DFT results

formula  space group  system  method  calculated band gap [eV]
TaBa2CsO5  Immm  -  hybrid DFT (HSE06)  4.64
Mo3V4Ta  P4/mmm  -  hybrid DFT (HSE06)  0.00
InGaY3N5  Imm2  -  hybrid DFT (HSE06)  1.68
V2B3  Cmcm  +2% uniaxial strain along [100]  hybrid DFT (HSE06)  0.00
Al2SiS  I-42d  -  DFT (r2SCAN)  1.42
Al3NiIr2Ti3  P-62m  -  hybrid DFT (HSE06)  0.00
Ga3InPSb2As  Pmm2  uniaxially strained by -3% along [001]  M06-SX  0.66
ZrTaSnS6  P3m1  -  HSE06+D3(BJ)  0.00